First-principles data

| formula | space group | case | method | remark | formation energy E_f [eV] |
|---|---|---|---|---|---|
| Cs4HClBr2 | P2/m | neutral missing Br atom (site 2 of 2), 32-atom simulation cell, with respect to the elemental phases | r2SCAN meta-GGA | - | 4.41 |
| GaAl3N3P | Cm | neutral N vacancy (site 6 of 6), 32-atom cell, from the pure elements | DFT (PBEsol) | - | 4.59 |
| ordered W2.5Mo2.5Ge3 | P1 | neutral missing Ge atom (next to 5 Mo and 5 W), 32-atom simulation cell, with respect to the elemental phases | r2SCAN meta-GGA | - | 1.82 |
| NaBiF6 | R-3 | neutral F interstitial, 32-atom cell, from the pure elements | SevenNet-l3i5 (machine-learned potential) | - | 0.52 |
| Bi2Pt2HfMg | Fdd2 | neutral Mg antisite on the Pt site, 24-atom simulation cell, with respect to the elemental phases | r2SCAN meta-GGA | - | 3.78 |
| Zn3Pt | C2/m | neutral Pt antisite on the Zn site (site 3 of 3), Pt-rich environment, 32 atoms per supercell | AM05 | doubtful: it includes the strain energy of another functional's geometry | -1.05 |
| Y2SrTe4 | P2/m | neutral H interstitial, 28-atom simulation cell, with respect to the elemental phases | SCAN | doubtful: it includes the strain energy of another functional's geometry | 1.66 |
| Na2TiF6 | P-31m | neutral Na vacancy, 27-atom cell, from the pure elements | SevenNet-l3i5 (machine-learned potential) | - | 5.38 |
| ZrNbCAs | P-3m1 | neutral As-on-C antisite (next to 6 Nb), 32-atom cell, from the pure elements | r2SCAN meta-GGA | - | 1.62 |
| ZnCa3Sr | Cm | neutral Sr self-interstitial, 30-atom simulation cell, with respect to the elemental phases | HSE06 hybrid DFT | doubtful: it includes the strain energy of another functional's geometry | 1.27 |
| La5PSe4 | I4/mmm | neutral missing Se atom (site 1 of 2), 30-atom simulation cell, with respect to the elemental phases | DFT (PBEsol) | - | 4.71 |
| AlNiRh2 | P4/mmm | neutral N interstitial, 32-atom simulation cell, with respect to the elemental phases | HSE06 hybrid DFT | doubtful: it includes the strain energy of another functional's geometry | 1.59 |
| NiTa | P4/mmm | neutral B interstitial, Ni-rich environment, 32 atoms per supercell | DFT (PBEsol) | - | 0.25 |
| Pd3PtSe8 | C2/m | neutral Se antisite on the Pd site (site 2 of 2), 36-atom simulation cell, with respect to the elemental phases | rVV10 | doubtful: the cell, or its vacuum, may be too small for this result | 1.16 |
| SnZnKCs | P2_1/m | neutral missing Sn atom, 32-atom simulation cell, with respect to the elemental phases | r2SCAN meta-GGA | - | 2.22 |
| Pt2RbSe3 | R-3m | neutral missing Se atom, 24-atom simulation cell, with respect to the elemental phases | AM05 | doubtful: it includes the strain energy of another functional's geometry | 2.80 |